| Compound | Space group | Theory | Bulk modulus [GPa] |
|---|---|---|---|
| orthorhombic OsAu5 | Cmmm | MACE-MPA-0 (machine-learned potential) | 154 |
| monoclinic SnPbZn2SeTe3 | Pm | PBEsol | 39 |
| tetragonal In2AlGaSe4 | I-42m | LDA | 39 |
| orthorhombic SbNO | I212121 | r²SCAN | 24 |
| trigonal CrHfAs2 | P-3m1 | PBEsol | 123 |
| orthorhombic SrCaSb2O4Cl2 | Amm2 | PBEsol | 54 |
| cubic TaMoCo4 | F-43m | SevenNet-l3i5 (machine-learned potential) | 226 |
| tetragonal LaNaOS | P4/nmm | optB88-vdW | 63 |
| Sr2PtZnN | P4/mmm | MACE-MPA-0 (machine-learned potential) | 48 |
| ZrV2S5Se | Cm | rVV10 | 39 |
| tetragonal TiGa2Al | I4/mmm | PBEsol | 112 |
| ScZrV2Bi2 | I4mm | HSE06 | 105 |
| hexagonal LaScO3 | P-6m2 | PET-MAD-S 1.6 (machine-learned potential) | 115 |
| cubic Lu3FeSb | Pm-3m | HSE06 | 62 |
| MgHg3Se4 | Pm-3m | PBEsol | 71 |
| Ba2SrNa | P4mm | PET-MAD-S 1.6 (machine-learned potential) | 8 |
| monoclinic MoNiSi2 | Cm | PBEsol | 206 |
| ScRhPd2 | P4/mmm | SevenNet-0 (machine-learned potential) | 154 |
| orthorhombic W3Rh5 | Amm2 | PBEsol | 318 |
| tetragonal SrCaSi | P42/mmc | PBEsol | 34 |
| beta-ZrSi | Cmcm | r²SCAN | 149 |
| tetragonal La2Y4SnSiC2 | I4/mmm | PET-MAD-S 1.6 (machine-learned potential) | 76 |
| hexagonal Lu4SnC2P | P-6m2 | r²SCAN | 93 |
| trigonal MgYNi2P2 | P-3m1 | SevenNet-l3i5 (machine-learned potential) | 102 |
| trigonal RbKCd2Sb2 | P-3m1 | PET-OMAD-S (machine-learned potential) | 23 |
| orthorhombic In3Ga2AlSb6 | Pmm2 | PET-OMat-S (machine-learned potential) | 40 |
| HgYAuGa | F-43m | HSE06 | 82 |
| orthorhombic AgBiSnS4 | Imma | PET-OMAD-S (machine-learned potential) | 61 |
| monoclinic CoTlSi | P21/m | PBEsol | 100 |
| tetragonal Rh4Ga3Ge | P4/mmm | PBEsol | 207 |
| BaCaIr2N2 | P-4m2 | PET-MAD-S 1.6 (machine-learned potential) | 114 |
| monoclinic Ba2CaB2S6 | C2/m | SevenNet-l3i5+D3(BJ) (machine-learned potential) | 43 |